Formula	Case	Method	Remark	Log10 of the desorption rate constant in s⁻¹ (200 °C)	Log10 of the desorption rate constant in s⁻¹ (300 °C)	Log10 of the desorption rate constant in s⁻¹ (400 °C)
CH2C(OH)CHCO on Rh(111)	-	detailed balance with unit sticking on optB88-vdW//rev-vdW-DF2	the same calculation in rev-vdW-DF2 missed its lab check on binding energies	-11.2	-5.8	-2.1
cyclo[CH(SiCl3)CHCHCHCH] adsorbed on Ni/Si-terminated NiSi(010) (axes b < a < c)	-	detailed balance with unit sticking on r2SCAN+rVV10//rev-vdW-DF2	the same calculation in rev-vdW-DF2 missed its lab check on binding energies	-8.6	-3.7	-0.3
H2 on W(110)	-	detailed balance with unit sticking on optB88-vdW//rev-vdW-DF2	the same calculation in rev-vdW-DF2 missed its lab check on binding energies	11.0	11.5	11.9
SiI3OC(CH3)(CHC(CH3)(O))/NiSi2(111) (Si-terminated)	-	detailed balance with unit sticking on rev-vdW-DF2	this method missed its lab check on binding energies; a lower, chelated state may have been missed	-0.3	3.2	5.7
MoF4 on Mo(321)	-	detailed balance with unit sticking on r2SCAN+rVV10//rev-vdW-DF2	the same calculation in rev-vdW-DF2 missed its lab check on binding energies; some starts fell apart, so it may be short-lived	-38.8	-28.7	-21.6
CH3OH adsorbed on Al-terminated RuAl(100)	-	detailed balance with unit sticking on optB88-vdW//rev-vdW-DF2	the same calculation in rev-vdW-DF2 missed its lab check on binding energies	8.4	9.7	10.6
Al(C2H5)I2 adsorbed on Al-terminated θ-CuAl2(001)	-	detailed balance with unit sticking on optB88-vdW//rev-vdW-DF2	the same calculation in rev-vdW-DF2 missed its lab check on binding energies	-3.9	-0.2	2.4
CH3I adsorbed on the Al/Ni-terminated NiAl(110) surface	-	detailed balance with unit sticking on optB88-vdW//rev-vdW-DF2	the same calculation in rev-vdW-DF2 missed its lab check on binding energies	10.1	10.8	11.3
AlClI2 adspecies on the Al termination of Al3Ta(110)	-	detailed balance with unit sticking on rev-vdW-DF2	this method missed its lab check on binding energies	-9.1	-4.5	-1.3
surface-bound CH2NH on IrSi (011) in the b < a < c axis setting, Si-terminated	-	detailed balance with unit sticking on r2SCAN+rVV10//rev-vdW-DF2	the same calculation in rev-vdW-DF2 missed its lab check on binding energies	-2.1	1.4	3.8
AlCpCl2 adsorbed on Al/Co-terminated CoAl(110)	-	detailed balance with unit sticking on rev-vdW-DF2	this method missed its lab check on binding energies	-14.8	-8.9	-4.8
SiCl2 adsorbed on Ru(0001)	-	detailed balance with unit sticking on rev-vdW-DF2	this method missed its lab check on binding energies	-17.9	-11.9	-7.7
cyclo[CH(SiH3)CHCHCHCH] adsorbate on the Si-terminated (111) surface of CoSi2	-	detailed balance with unit sticking on r2SCAN+rVV10//rev-vdW-DF2	the same calculation in rev-vdW-DF2 missed its lab check on binding energies	8.6	10.2	11.3
Zn(C2H5)(acac) on Cu(111)	acac: acetylacetonate	detailed balance with unit sticking on rev-vdW-DF2	this method missed its lab check on binding energies	5.6	7.7	9.2
CH3C(CH2)CH3 on (110)-oriented tetragonal MoSi2 with a mixed Mo/Si terminating layer	-	detailed balance with unit sticking on rev-vdW-DF2	this method missed its lab check on binding energies	6.4	8.5	10.0
CO on the Si-terminated C49-TiSi2(021) surface (a < c < b)	-	detailed balance with unit sticking on RPBE//rev-vdW-DF2	the same calculation in rev-vdW-DF2 missed its lab check on binding energies	9.1	10.2	11.0
Al(N(CH3)2)Br2 fragment on the aluminum-terminated Al3Ti(110) surface	-	detailed balance with unit sticking on optB88-vdW//rev-vdW-DF2	the same calculation in rev-vdW-DF2 missed its lab check on binding energies	-8.2	-3.6	-0.4
AlBr3 adsorbed on the Al/Sc-terminated Al3Sc(111) surface	-	detailed balance with unit sticking on optB88-vdW//rev-vdW-DF2	the same calculation in rev-vdW-DF2 missed its lab check on binding energies	-5.1	-1.4	1.1
SiCl3F adsorbed on the Co/Si-terminated CoSi(100) surface	-	detailed balance with unit sticking on r2SCAN+rVV10//rev-vdW-DF2	the same calculation in rev-vdW-DF2 missed its lab check on binding energies; the slab's lower magnetic state isn't used	9.6	10.7	11.4
cyclo[C(CH3)CH2CH2CH2CH] adsorbed on Sc/Si-terminated ScSi(010) (axes c < a < b)	-	detailed balance with unit sticking on optB88-vdW//rev-vdW-DF2	the same calculation in rev-vdW-DF2 missed its lab check on binding energies; the program warned about an electronic state	7.2	8.8	10.0
SiHBr3 adspecies on the Si termination of NbSi2(10-12)	-	detailed balance with unit sticking on rev-vdW-DF2	this method missed its lab check on binding energies; some starts fell apart, so it may be short-lived	12.1	12.8	13.3
NHNH adsorbed on Ni(111)	-	detailed balance with unit sticking on optB88-vdW//rev-vdW-DF2	the same calculation in rev-vdW-DF2 missed its lab check on binding energies	-1.7	1.6	3.9
SiCl2 adspecies on the Si termination of TaSi2(10-12)	-	detailed balance with unit sticking on r2SCAN+rVV10//rev-vdW-DF2	the same calculation in rev-vdW-DF2 missed its lab check on binding energies	-7.0	-3.0	-0.1
SiI3CH3 adsorbed on Si-terminated TiSi(210) (axes b < c < a)	-	detailed balance with unit sticking on r2SCAN+rVV10//rev-vdW-DF2	the same calculation in rev-vdW-DF2 missed its lab check on binding energies; an adsorbate has partly split; some starts fell apart, so it may be short-lived	-2.1	1.2	3.5